Compound & Space group & measured & Theory & Formation energy [eV per atom] \\
\hline
ScPd$_{5}$Se & P4/mmm, tetragonal & - & r2SCAN & -0.62 \\
Sc$_{2}$Mg$_{2}$AuCd$_{3}$ & P$\bar{4}$m2, tetragonal & - & r2SCAN & -0.41 \\
CsSrCrF$_{6}$ & Imma, orthorhombic & - & r²SCAN+U & -3.48 \\
Ca$_{3}$Ag$_{2}$In$_{9}$ & Immm, orthorhombic & - & r2SCAN & -0.39 \\
PuIr$_{2}$ & Fd$\bar{3}$m, cubic & formation enthalpy -195 kJ/mol, or -0.675 eV/atom (298 K, Knudsen effusion mass spectrometry) & r2SCAN & -0.70 \\
YbAuSb & P6$_{3}$mc, hexagonal & - & r2SCAN & -0.91 \\
Na$_{5}$Tl$_{2}$O$_{5}$ & C2/m, monoclinic & - & r2SCAN & -1.21 \\
Mg$_{3}$NbPd$_{4}$ & P4/mmm, tetragonal & - & r2SCAN & -0.59 \\
Sr$_{3}$MgGa$_{2}$ & P4/mmm, tetragonal & - & r2SCAN & -0.28 \\
Cs$_{2}$K$_{2}$OsO$_{4}$ & C2/m, monoclinic & - & r2SCAN & -1.42 \\
Cm$_{5}$Re$_{2}$O$_{12}$ & C2/m, monoclinic & - & r2SCAN & -2.96 \\
ScCo$_{12}$B$_{6}$ & R$\bar{3}$m, rhombohedral & - & r2SCAN & -0.20 \\
Zr2TiNi & P4mm & - & r2SCAN & -0.15 \\
Ca2Y3Si3O13 & P63/m & - & r2SCAN & -3.40 \\
TaVNi$_{14}$ & P4/mmm, tetragonal & - & r2SCAN & -0.11 \\
Na$_{3}$Ca$_{3}$ReO$_{8}$ & R$\bar{3}$m, rhombohedral & - & r2SCAN & -2.42 \\
V2CS2 & R-3m & - & r²SCAN+rVV10 & -0.88 \\
NbCrGa & Amm2, orthorhombic & - & r2SCAN & -0.16 \\
La$_{2}$IrSn$_{2}$ & C2/m, monoclinic & - & r2SCAN & -0.85 \\
Sr$_{5}$Mg$_{3}$ & P6$_{3}$/mcm, hexagonal & - & r2SCAN & 0.01 \\
K$_{2}$Pd$_{2}$Tl & R$\bar{3}$m, rhombohedral & - & r²SCAN+rVV10 & -0.14 \\
iron difluoride & Pbca, orthorhombic & FeF2 (P42/mnm): formation enthalpy -711.3 kJ/mol (298 K) & r²SCAN+U & -2.51 \\
Cu3B2P2O9(HPO4)(OH)2 & Cc & - & r2SCAN & -1.83 \\
Co$_{4}$PrB$_{4}$ & P4$_{2}$/n & - & r2SCAN & -0.37 \\
LiCuPaTe$_{3}$ & Cmcm, orthorhombic & - & r²SCAN+rVV10 & -0.83 \\
LiCuFeO$_{4}$ & Imma, orthorhombic & - & r²SCAN+U & -1.33 \\
Ba$_{8}$Pd$_{5}$Pt & I$\bar{4}$, tetragonal & - & r2SCAN & -0.56 \\
TlSe2Cl6 & C2/c & - & r²SCAN+rVV10 & -0.54 \\
SrAl2O4 & P6122 & SrAl2O4 (α, P21): formation enthalpy -2338.9 kJ/mol (298 K) & r2SCAN & -3.31 \\
SrAuGa & Imm2, orthorhombic & - & r2SCAN & -0.73 \\
RbBaSiO$_{3}$(OH) & P2$_{1}$, monoclinic & - & r2SCAN & -2.55 \\
KCd$_{2}$IO$_{6}$ & R3, rhombohedral & - & r2SCAN & -1.02 \\